Simulation summary

With HSE06 on r²SCAN geometries, we obtain for a Ga atom (neighbours O at 1.83, 1.85 and 1.92 Å; H at 1.61 Å; nearest metal In at 2.90 Å; 1.61 Å from the defect) at interstitial H (charge -1; as H on metal; nearest metals Ga at 1.6 Å, In at 2.2 Å, Zn at 3.5 Å, Zn at 3.8 Å and In at 4.0 Å) in amorphous InGaZnO4 of low density (4.75 g/cm³) (remark: such values missed their lab check; a learned potential made the glass; usually not the lowest form at this charge) a quadrupole interaction constant C_Q of the ⁷¹Ga nucleus of 14.2 MHz and a quadrupolar asymmetry of 0.74.
Calculations on Ge on Si's site next to Te on Si's site in diamond cubic Si (space group Fd-3m) (charge +2, atom: Ge with 3 Si at 2.39 Å and 1 Te at 2.69 Å, part of the defect) with HSE06 ΔSCF on r²SCAN geometries (remark: such values missed their lab check; one k-point can split like atoms by about 0.3 eV) yield a Ge 2p binding energy minus that of germanium substituting for silicon in charge state 0 of 1.30 eV.
With ωB97M-V//ωB97X-D3(BJ), we obtain for gaseous C2F5Cl (name: chloropentafluoroethane) (remark: not checked against measurements) an adiabatic electron affinity EA_ad (pronounced bond stretching in the anion) of 0.60 eV and a negative-ion vertical detachment energy (ion considerably stretched) of 3.22 eV.
With r²SCAN+rVV10 with PBEsol's Born charges and ε∞, we obtain for a perovskite-type SrTiO3/SrHfO3 superlattice with (111) interfaces (2 and 2 cation planes in turn, stress-free, space group Pc, pseudocubic axes a ≤ b ≤ c, single domain at 0 K and fixed strain) (remark: this method missed its lab check; omits the quantum motion that keeps real SrTiO3 non-polar) a lowest principal static dielectric constant of 58.0, an intermediate principal static dielectric constant of 96.7 and a static dielectric constant κ along the highest-permittivity principal axis of 118.
Calculations on the gas-phase reaction Rh(iPr-amd)(C2H4)2 → Rh(iPr-amd)(C2H4) + C2H4 (iPr-amd: N,N'-diisopropylacetamidinato) with PBE0-D3(BJ) yield a shortest Rh-C distance to the leaving group in the reactant geometry of 2.104 Å, a longest rhodium-carbon distance to the departing ligand in the reactant of 2.120 Å, a Wiberg-Mayer bond order to the leaving group (total) of 1.06, a net Bader charge on the leaving group in the reactant of -0.10 e and a bond snapping energy (electronic, unrelaxed fragments) of 213 kJ mol⁻¹.
Calculations on the reaction step Ta(NH)I2(ad) → Ta(HI)NI(ad) over ε-TaN(10-11) with nitrogen termination with r²SCAN+rVV10//rev-vdW-DF2 (remark: the same calculation in rev-vdW-DF2 missed its lab check) yield an activation energy from the adsorbed reactant of 2.84 eV.
Calculations on N-doped Pca2₁ Hf0.5Zr0.5O2 with N substituting on 3.12% of the anion sublattice and compensating O vacancies on 1.56% of O sites (0 GPa, Hf16Zr16O61N2 quasirandom supercell, single configuration) with r²SCAN+rVV10 yield an effective coordination number (ECN) of Hf of 6.7, a mean bond distance of Hf to its bonded neighbours of 2.134 Å, an effective coordination number (ECN) of Zr of 6.6, a mean bond distance of Zr to its bonded neighbours of 2.144 Å, an effective coordination number (ECN) of O of 3.4 and a mean bond distance of O to its bonded neighbours of 2.138 Å.
With HSE06 hybrid DFT, we obtain for a Hg dopant on a Si site in 4H-carborundum (energetically preferred configuration in each charge state) (remark: not checked against measurements) a ΔE_f (q = 0) at a hydrostatic volume change ΔV/V_0 = -1.5% of 238 meV, a ΔE_f (q = 0) at a hydrostatic volume change ΔV/V_0 = +1.5% of -232 meV, a change in defect formation energy at -2% biaxial strain in the (001) plane for charge state 0 of 401 meV, a change in defect formation energy at +2% biaxial strain in the (001) plane for charge state 0 of -426 meV, a change in defect formation energy at -1% strain under uniaxial stress along [100] for charge state 0, most favorable orientation of 78 meV and a change in defect formation energy at +1% strain under uniaxial stress along [100] for charge state 0, most favorable orientation of -87 meV.
Calculations on the reactant complex of the gas-phase abstraction Ir(EtCp)(chd) + H → Ir(cyclo[C(CH2CH2)CHCHCHCH])(chd) + H2 (doublet; chd: 1,3-cyclohexadiene) with PBE0-D3(BJ)//ωB97X-D3(BJ) (remark: not checked against measurements) yield a ΔH(298 K) relative to separated reactants of -2.3 kJ mol⁻¹.
Calculations on an adlayer of chd on Ru(10-11) (1.59 nm² cell, chd: 1,3-cyclohexadiene) with RPBE//rev-vdW-DF2 (remark: not checked against measurements) yield a mean adsorption energy per adsorbate at 1.3 per nm² (negative values mean binding) of -0.87 eV, a mean adsorption energy per adsorbate at 1.9 per nm² (negative values mean binding) of -0.90 eV and a mean adsorption energy per adsorbate at 3.8 per nm² (negative values mean binding) of 0.04 eV.
With r2SCAN meta-GGA, we obtain for an In atom (bonded to 5 O; 3.87 Å from the defect) at interstitial H (charge -1; as H on metal; nearest metals In at 1.9 Å, In at 1.9 Å, Zn at 3.0 Å, Ga at 3.3 Å and In at 3.4 Å) in amorphous oxide with a metal composition of In:Ga:Zn = 2:2:1 (remark: such values missed their lab check, which had only other elements; a learned potential made the glass; usually not the lowest form at this charge) a C_Q (e²qQ/h) of ¹¹⁵In of 232 MHz and a quadrupolar asymmetry of 0.66.
Calculations on rhombohedral HgMg3 (space group R32) (cell and coordinates from the r²SCAN meta-GGA) with LAK yield a G/A (ballistic) across (0001) of 0.412 ×10¹⁵ S/m², a G/A (ballistic) across (10-10) of 0.438 ×10¹⁵ S/m², a G/A (ballistic) across (11-20) of 0.434 ×10¹⁵ S/m² and a G/A (ballistic) across (10-11) of 0.436 ×10¹⁵ S/m².
Calculations on the reaction Al(C2H5)3* → Al(C2H5)2* + C2H5* on Al/Ni-terminated NiAl(110) precovered with 6.4 CO per nm² (lateral cell area: 0.94 nm²) with harmonic transition-state theory on rev-vdW-DF2 (remark: this method missed its lab check on clean surfaces' barriers; the saddle has no imaginary mode on a rigid slab; may be too fast, as any rise to the separated fragments isn't counted) yield a base-10 logarithm of the forward reaction rate constant in s⁻¹ at 200 °C of 7.5, a base-10 logarithm of the forward reaction rate constant in s⁻¹ at 300 °C of 8.0, a base-10 logarithm of the forward reaction rate constant in s⁻¹ at 400 °C of 8.4 and a decadic logarithm of the reactive sticking coefficient at 300 °C in the absence of blocking by the layer of -4.1.
Calculations on a La dopant on a Sc site in cubic scandium trialuminide (space group Pm-3m) (chemical-potential range limited by precipitation of the pure elements or by vacancies forming spontaneously, without other compounds as competing phases) with r2SCAN meta-GGA (remark: not checked against measurements) yield a heat of solution of bulk lanthanum at the Al-rich limit of -0.60 eV and a heat of solution of bulk lanthanum at the Sc-rich limit of 1.37 eV.
Calculations on the gas-phase reaction Al(OtBu)3 → Al(OH)(OtBu)2 + Me2C=CH2 with PBE0-D3(BJ) yield an absolute value of the TS imaginary frequency of 1628 cm^-1, a transition-state C-H bond length (bond being broken) of 1.282 Å, a transition-state O-C bond length (bond being broken) of 2.112 Å and an O-H distance of the forming bond at the TS of 1.362 Å.
Calculations on Y+P co-substituted HfO2 with the tetragonal P42/nmc structure (cation-site fractions: 9.38% Y, 9.38% P) (0 GPa, Hf26Y3P3O64 quasirandom supercell, single configuration) with r2SCAN meta-GGA (remark: not checked against measurements; the tetragonal cell is distorted, and is tetragonal only on average) yield a minimum pseudocubic lattice parameter of 5.094 Å, a pseudocubic lattice parameter b_pc, with a_pc ≤ b_pc ≤ c_pc of 5.108 Å and a largest of the three pseudocubic cell lengths of 5.200 Å.